First-principles data

Crystal  Symmetry  Method  Remark  Energy of mixing from PdSe2 and PtSe2 in the Pa-3 structure [meV/atom]
monoclinic PtPdSe4  P21/c, No. 14  GGA-PBEsol  doubtful: the cell and its end members may not have kept one structure  -0.334